Computed values

Compound & Space group & Case & Functional & Remark & Result \\
\hline
Sc$_2$RuPd & #123 & - & LDA (VWN) & - & D(E) averaged from about 0.2 eV below to about 0.2 eV above E$_F$ 0.321 states/eV per atom; mean Fermi velocity ⟨v$_F$⟩ 4.837 10⁵ m/s \\
Fe$_4$Co$_3$(001) surface & #139 & t$_{film}$ = 9.8 Å & DFT (PBEsol) & - & calculated E$_g$ 0.00 eV \\
Cu3Sn & P63/mmc & (11-20) surface, 5.5 Å film & DFT-LDA & - & D(E) averaged from about 0.2 eV below to about 0.2 eV above E$_F$ 0.352 states/eV per atom \\
TaSn$_2$S$_4$Se$_2$ & - & sheet & vdW-DF2 & - & work function 5.72 eV \\
Zr$_2$TiRh$_3$(001) surface & #71 & t$_{film}$ = 14.6 Å & hybrid DFT (HSE06) & - & work function 3.99 eV \\
Mo5Ag2 & I4/mmm & neutral Ag vacancy, 35-atom cell, Ag-rich & r2SCAN+D3(BJ)+SOC & doubtful: it includes the strain energy of another functional's geometry & defect formation enthalpy ΔH$_f$ 0.85 eV \\
La$_2$Au$_3$ZnGa$_4$ & #115 & neutral H at an interstitial site, 30-atom supercell, referenced to the pure elements & MACE-MPA-0 (machine-learned potential) & - & defect formation enthalpy ΔH$_f$ -0.08 eV \\
InGa$_2$Te$_2$Se & #8 & - & optB88-vdW & doubtful: it includes the strain energy of another functional's geometry & enthalpy of formation -0.39 eV atom⁻¹ \\
AsSeCl & - & neutral vacant Cl site in a sheet, 36 atoms per supercell & HSEsol & - & calculated largest E$_g$ near the Fermi energy 0.801 eV; net spin magnetic moment per cell 1 μB; maximum site-projected spin moment 0.097 μB \\
InSiS$_3$ & - & neutral Si antisite on the In site in a sheet, 30 atoms per supercell & DFT (r2SCAN) & - & net spin magnetic moment per cell 1 μB; maximum site-projected spin moment 0.221 μB \\
B2 NiMn & #221 & - & DFT (r2SCAN) & - & D(E) averaged from about 0.4 eV below to about 0.4 eV above E$_F$ 0.496 states/eV per atom; spin polarization ratio near the Fermi energy -37.76 %; maximum site-projected spin moment 3.845 μB \\
NbRu2Al & Fm-3m & Mo substituting for Al, 1 in 8 & DFT (r2SCAN) & - & D(E) averaged from about 0.4 eV below to about 0.4 eV above E$_F$ 0.276 states/eV per atom \\